Simulation summary

Task: estimate the DFT-r2SCAN result for the H-S pair (H_{i}–S_{O}) in monoclinic hafnium oxide in P2_1/c (charge +3, on the O site with 3 Hf at 2.04 to 2.14 Å, atom: Hf with 6 O at 2.02 to 2.30 Å and 1 S at 2.50 Å, 2.3 Å from the defect).
Answer: ground-state Bader charge of Hf 2.56 e and Δq_Bader(Hf) relative to the pristine bulk -0.09 e